Simulation summary

DFT-LDA run on Ta2Al3Co3 [C222] finished: magnetization M = 0.00 Bohr magnetons per atom
mTASK run on stranskiite (CuZn2As2O8) finished: magnetization M = 0.08 Bohr magnetons per atom
DFT (PBEsol) run on CoAg7 [I4/mmm] (remark: not the ground state) finished: magnetization M = 0.21 Bohr magnetons per atom
rVV10 run on CoC2N2S2 [C2/m], at 1.5 GPa finished: magnetization M = 0.14 Bohr magnetons per atom
r2SCAN meta-GGA run on RuNiCu [P4mm] finished: magnetization M = 0.40 Bohr magnetons per atom
HSE06 hybrid DFT run on Pt3Ni2 [C2/m] finished: magnetization M = 0.71 Bohr magnetons per atom
r2SCAN meta-GGA run on GdScO3 (gadolinium scandium oxide) [Pnma], [001] axis strained uniaxially by -1% finished: magnetization M = 1.40 Bohr magnetons per atom
HSE06 hybrid DFT run on AgCuF6 [P312], +3.6% shear strain between [11-20] and [1-100] finished: magnetization M = 0.00 Bohr magnetons per atom
DFT (PBEsol) run on Fe4Ga3Ge [P4/mmm] finished: magnetization M = 0.20 Bohr magnetons per atom
HSE06 hybrid DFT run on MnPtAg [I4mm] finished: magnetization M = 1.54 Bohr magnetons per atom
mTASK run on PVO4 [I4_1/amd] finished: magnetization M = 0.33 Bohr magnetons per atom
HSE06 hybrid DFT run on TbCu2Al3 [P6/mmm] finished: magnetization M = 1.04 Bohr magnetons per atom
r2SCAN meta-GGA run on ScSbNi2O6 [R3] (remark: not the ground state) finished: magnetization M = 0.40 Bohr magnetons per atom
HSE06 hybrid DFT run on RhAu [I4_1/amd], constrained to the RhPt lattice finished: magnetization M = 0.58 Bohr magnetons per atom
BLYP run on L21 TiCo2Al, (001) in-plane biaxial strain of +2.4% finished: magnetization M = 0.25 Bohr magnetons per atom; vs observed: unstrained TiCo2Al (L2_1, Fm-3m): saturation moment per atom 0.175 μB
r2SCAN meta-GGA run on FePt2 [C2/m] finished: magnetization M = 1.30 Bohr magnetons per atom
BEEF-vdW run on Ba2CoGe [Cm] (remark: doubtful) finished: magnetization M = 0.27 Bohr magnetons per atom
LDA (VWN) run on FeGaSi [F-43m], constrained to the FeGaGe lattice finished: magnetization M = 0.00 Bohr magnetons per atom
DFT-LDA run on CdNiC2O6 [R-3] finished: magnetization M = 0.20 Bohr magnetons per atom
DFT (PBEsol) run on Ti2PtAu [P4/mmm], constrained to the Ti2PtPd lattice finished: magnetization M = 0.00 Bohr magnetons per atom
DFT (PBEsol) run on D019 Mn3Ge, (0001) in-plane biaxial strain of +2.4% finished: magnetization M = 1.13 Bohr magnetons per atom; vs observed: unstrained Mn3Ge (D0_22, I4/mmm): saturation moment per atom 0.23 μB (298 K, composition Mn3.4Ge)
DFT (PBEsol) run on Cs2MoCl5 [P4/mmm] (remark: not the ground state) finished: magnetization M = 0.38 Bohr magnetons per atom
HISS run on CrPt5 [P-62m] (remark: not the ground state) finished: magnetization M = 0.44 Bohr magnetons per atom
DFT-LDA run on PbSc2RuO6 [R3] finished: magnetization M = 0.20 Bohr magnetons per atom